PET-OMat-S (machine-learned potential) gives orthorhombic Na₂GeBrCl₃ (Amm2) (remark: doubtful: the cell and its end members may not have kept one structure) a mixing enthalpy with respect to Cmmm Na₂GeBr₄ and Cmmm Na₂GeCl₄ of -5.221 meV/atom.
HSE06 gives orthorhombic Na₂GeBr₃Cl (Amm2) (remark: doubtful: the cell and its end members may not have kept one structure) a mixing enthalpy with respect to Cmmm Na₂GeBr₄ and Cmmm Na₂GeCl₄ of 6.335 meV/atom.